First-principles data

Q: What does HSE06 on r2SCAN geometries give for an H atom (neighbours Ga at 1.72 Å (which has 3 O), Zn at 1.79 Å (3 O); nearest O at 2.72 and 2.74 Å) at an O vacancy holding one H (charge -1; as H on metal; the missing O was bonded to 2 In, 1 Ga and 1 Zn; nearest metals Zn at 1.9 Å, Ga at 2.0 Å, In at 2.6 Å, In at 2.8 Å and Ga at 3.2 Å) in amorphous InGaZnO4 of low density (5.53 g/cm³) (remark: such values missed their lab check, which had only other elements; a learned potential made the glass; metals trap two of the electrons, and in HSE06 such forms are almost never as stable as charge +1)?
A: The NQCC C_Q for ²H is 0.074 MHz and the quadrupolar asymmetry parameter ηQ is 0.06.

Q: What does transition-state theory on optB88-vdW//r2SCAN+rVV10 give for tricarbonyl(trimethylenemethane)ruthenium adsorbed on a full inhibitor layer of (tert-butyl)(dimethylamino)dimethylsilane (bound by SiMe2(tBu)(NMe2) + H* → SiC6H15* + C2H7N; 2.1 per nm²) on amorphous SiO2 film surface with an areal OH density of 4.1/nm² (10 Pa gas pressure, 1.45 nm² cell) (remark: not checked against measurements; one patch of a glass that a learned potential made; the slab has a lower form; with estimated vibrations)?
A: The log10 θeq of the intact molecule at 250 °C, neglecting reactions is -5.7.

Q: What does ωB97M-V//r2SCAN+rVV10 give for the reaction O-H* + ZnCl2 → O-ZnCl* + HCl (first ligand exchange) on hydroxylated bixbyite In2O3(111) (3.4 bridging OH nm⁻²) (surface supercell of 1.78 nm²) (remark: r2SCAN+rVV10 missed its lab check on barriers)?
A: The activation barrier relative to the adsorbed state is 2.24 eV, the relative energy of the transition state (zero = separated reactants) is -0.17 eV, the activation energy of the reverse reaction starting from an intermediate is 0.52 eV and the overall reaction barrier, maximum energy rise from any state to a subsequent state, including product desorption is 2.42 eV.

Task: estimate the r2SCAN-D4//PBE0-D3(BJ) result for the gas-phase reaction ZrCp(NMe2)3 → ZrCpH(NMe2)2 + MeN=CH2 (remark: not checked against measurements).
Answer: Δ‡H at 298 K (one step) 184.5 kJ mol⁻¹

Task: estimate the r2SCAN+rVV10 result for a single Cu adatom on fcc Co(100) (remark: this method missed its lab check on metal adatoms).
Answer: adatom adsorption energy, E_ads = E(slab+atom) − E(slab) − E(atom) -3.336 eV

Q: What does LAK on r2SCAN geometries give for an O atom (bonded to 2 Ga and 1 Zn at 1.85 to 1.96 Å) in amorphous phase of In-Ga-Zn-O with 1:3:6 cation stoichiometry (quenched structure 3, no defects) (remark: such values missed their lab check; a learned potential made the glass)?
A: The ¹⁷O quadrupole coupling constant (C_Q) is 4.84 MHz.

Q: What does r2SCAN+rVV10 give for Sn2 cluster on Mo(110) (lowest-energy structure lying parallel to the surface)?
A: The r_min(Sn-Sn) within the cluster is 2.95 Å, the closest contact with a surface Mo atom is 2.75 Å, the net atomic charge summed over the cluster, Bader method is -0.23 e, the Σm_Hirshfeld over the cluster atoms (spin only) is 0.0 μB and the cluster adhesion energy referenced to the unrelaxed gas-phase cluster in its supported shape (positive means bound) is 7.07 eV.

Q: What does B2GP-PLYP-D3(BJ)//ωB97X-D3(BJ) give for the gas-phase dissociation Hf(OMe)4 → Hf(OMe)3 + OCH3 (remark: not checked against measurements)?
A: The bond dissociation energy at 0 K is 5.16 eV.

Q: What does RPBE//rev-vdW-DF2 give for adsorbed CH3CH2CH2CH3 on Si-terminated tetragonal WSi2(112) (remark: the same calculation in rev-vdW-DF2 missed its lab check)?
A: The Ead (negative = bound) is 0.20 eV and the ΔEf [CH4(g)/H2(g) reference] is 2.58 eV.

Task: estimate the HSE06 result for the V_La–F_O center in A-type La2O3 (ground-state configuration in each charge state) (remark: an unsure charge correction; not checked against measurements).
Answer: relaxation volume in charge state -3 with the Fermi level at the valence band maximum 11.0 Å3 and relaxation volume (charge state -3, electron reservoir at the CBM) 8.5 Å3

Task: estimate the PBEsol result for the band of the skeletal bend at N bonded to two C and Si (mixed with the motion of the slab's own bonds; one mode per cell) at the reacting site after the step Si-H* + Hf(NEtMe)4 → Si-NEtMe* + HfH(NEtMe)3 on H-terminated Si(100)-(2×1) (one H per dimer atom) (simulation cell of 1.2 nm²) (remark: the product may have lower forms; less sure, as it couples to atoms that were held).
Answer: harmonic normal-mode frequency 422 cm⁻¹

Task: estimate the transition-state theory on HSE06-D3(BJ)//r2SCAN+rVV10 result for the reaction O-[C3H9Si]* + MoF6 → O-MoF5* + [C3H9Si]F at a full inhibitor layer of (dimethylamino)trimethylsilane (bound by SiMe3(NMe2) + H* → SiC3H9* + C2H7N; 2.7 per nm²), less one molecule per cell, on amorphous Al2O3 with 7.2 OH per nm² (1.11 nm² cell, gas at 10 Pa) (remark: not checked against measurements; an unconfirmed saddle; one patch of a glass that a learned potential made; the slab has a lower form; with estimated vibrations).
Answer: log10 of the net turnover frequency in s⁻¹ at 250 °C, neglecting competing reactions -4.2, log10 of the net turnover frequency in s⁻¹ at 400 °C, neglecting competing reactions -3.4 and log10 of the net turnover frequency in s⁻¹ at 550 °C, neglecting competing reactions -2.9

Q: What does HSE06-D3(BJ)//r2SCAN+rVV10 give for the reaction GaCH3(g) + NH2* → NH(GaH(CH3))* (insertion in a surface bond) at a surface Al atom on otherwise H-covered AlN(0001) (H on three top atoms in four, a neighbouring Al bears H, 1.00 nm² cell) (remark: not checked against measurements; the surface rearranged as it relaxed)?
A: The energy change on going from the separated reactants to the product is -2.27 eV.

Q: What does ωB97M-V/C-PCM//B3LYP-D4 give for V-O bond breaking by HF2⁻(aq) in V2O5 modeled as a VO(OH)2-OVO(OH)2 cluster (3 additional explicit waters, etchant concentration 1 mol/L, via initial coordination of the entering group to the metal) (remark: this method missed its lab check; includes the metal's uptake of water; the metal may hold too few waters; forms with a further bridge, which can be much lower, were left out)?
A: The product-complex free energy at 25 °C, referenced to the free reactants is 6.0 kJ mol⁻¹.

Q: What does HSE06 (partly with r2SCAN force constants) + T-matrix and Boltzmann transport give for a vacant As lattice site in cubic AsIn [F-43m, No. 216] (charge state +1, free-carrier scattering neglected) (remark: the same calculation in r2SCAN missed its lab check on dopants that give free carriers; the defect's scattering is probably a little low; a lower structure may have been missed; this charge state may not be the stable one)?
A: The n_defect for a 10% reduction in κL at 300 K is 1.5e+18 per cm³ and the n_defect for a 50% reduction in κL at 300 K is 3.1e+19 per cm³.

Q: What does r2SCAN+rVV10 give for the etch step NF3(g) → F (on 2 Mo) + NF2 (near the surface, with no covalent bond to it) (NF3 breaking its N-F bond) on monolayer MoS2, with one top S in 16 missing (in-plane cell area of 1.40 nm²)?
A: The scissile F–N bond length in the transition structure is 1.64 Å and the TS imaginary frequency (lower bound) is 331 cm⁻¹.

Task: estimate the transition-state theory on r2SCAN+rVV10 (no better than guessing on published processes) result for the initial uptake of (cyclopentadienyl)trimethoxohafnium after the inhibitor acetic acid (100 Pa; a full layer wherever it stays) on bare W(110) versus amorphous SiO2 with 4.1 OH per nm² (precursor at 10 Pa) (remark: this method missed its lab check on sticking probabilities; first steps on ideal surfaces, not a film's selectivity; one patch of a glass that a learned potential made; the slab has a lower form; this approach missed its lab check on selectivity; uptake on SiO2 may be too low; uptake on W(110) is rough).
Answer: log10 of the uptake rate ratio of W(110) to SiO2 at 150 °C -30.9 and log10 of the uptake rate ratio of W(110) to SiO2 at 250 °C -25.2

Q: What does harmonic transition-state theory on rev-vdW-DF2 give for the reaction Co(iPr-amd)2* → Co(CH3CH(CH2)NC(CH3)NCH(CH3)CH3)(iPr-amd)* + H* on Al/Co-terminated CoAl(110) (iPr-amd: N,N'-diisopropylacetamidinate) (remark: this method missed its lab check on barriers)?
A: The log10 kb (s⁻¹ per site, unit coverages) at 300 °C is -2.6 and the log10 of the reactive sticking coefficient at 300 °C is 0.0.

Q: What does LAK on r2SCAN geometries give for an O atom (bonded to 2 Ga and 2 Zn; 3.36 Å from the defect) at an O vacancy (charge +2; the missing O was bonded to 2 Ga and 2 Zn; nearest metals Zn at 1.6 Å, Zn at 2.1 Å, Ga at 2.4 Å, Ga at 2.9 Å and Zn at 3.1 Å) in a-GaZnO (Ga:Zn = 1:2) (remark: such values missed their lab check; a learned potential made the glass; includes a lasting rearrangement of the glass)?
A: The ¹⁷O quadrupole coupling constant (C_Q) is -2.61 MHz.

Task: estimate the ωB97X-D3(BJ) result for the gas-phase reaction Al(CH3)3 + Si(OH)(OSiH3)3 → Al(CH3)2(OH) + Si(CH3)(OSiH3)3 (second reactant: a molecular model of a lone silanol; surface modeled: silica).
Answer: newly formed Al–O bond distance in product 1 1.71 Å, Mayer bond order between the newly bonded Al and O atoms in the first product 1.19, Hirshfeld atomic charge of aluminum in product 1 0.62 e, Si-C distance (new bond, second product) 1.84 Å, Mayer's bond order for the new silicon-carbon bond in the second-listed product 1.22 and Si Hirshfeld charge (reaction site, product 2) 0.57 e

Task: estimate the scalar-relativistic MP2 result for a neutral Xe atom interacting with a neutral Os atom in vacuum (lowest-energy electronic solution found, vs. two non-interacting atoms) (remark: not checked against measurements).
Answer: interatomic potential at 0.5 Å 4358.4 eV, interatomic potential at 0.6 Å 2428.9 eV, interatomic potential at 0.7 Å 1405.0 eV, interatomic potential at 0.8 Å 837.1 eV, interatomic potential at 0.9 Å 520.6 eV and interatomic potential at 1 Å 332.5 eV

Q: What does binary-encounter-Bethe (BEB) theory on Hartree-Fock orbitals with an ωB97M-V threshold give for gaseous TeHEt (name: ethylhydridotellurium) (remark: not checked against measurements)?
A: The total ionisation cross section σ_ion for 10 eV electrons is 0.623 Å², the total ionisation cross section σ_ion for 12 eV electrons is 1.46 Å², the total ionisation cross section σ_ion for 15 eV electrons is 2.95 Å², the total ionisation cross section σ_ion for 20 eV electrons is 5.54 Å², the total ionisation cross section σ_ion for 30 eV electrons is 8.88 Å² and the total ionisation cross section σ_ion for 50 eV electrons is 11.1 Å².

Q: What does rev-vdW-DF2 give for Co(CH2CHCH2)(CO)3* → Co(CH2CHCH2)(CO)2* + CO* on Si-terminated CoSi2(111)?
A: The d(Co–C) at the transition state for the bond being cleaved is 1.98 Å, the rigid-slab imaginary frequency at the first-order saddle point, given as a positive number is 118 cm⁻¹, the net charge on the adsorbate at the saddle point (Bader partitioning) is -0.49 e and the change in forward activation energy on including zero-point energy is -0.03 eV.

Task: estimate the dielectric-dependent range-separated hybrid r2SCAN result for tellurium vacancy in free-standing single-layer 2H-MoTe2.
Answer: thermodynamically stable charge state with the Fermi level at mid-gap 0.00 e, maximum stable charge state 0.00 e and lowest accessible stable charge state q -1 e